We ran HISS on a near-interface Si vacancy, SiO<sub>2</sub> on relaxed (001) Si<sub>0.75</sub>Ge<sub>0.25</sub> (7.9 Å into Si<sub>0.75</sub>Ge<sub>0.25</sub> from interface no. 1, site having 1 Ge and 3 Si atoms as bonding partners) (remark: one site in one model; one charge is only metastable; the same calculation in HSE06 missed its lab check) and found that its (+2/+1) charge transition level above the VBM of Si<sub>0.75</sub>Ge<sub>0.25</sub> is -0.20 eV.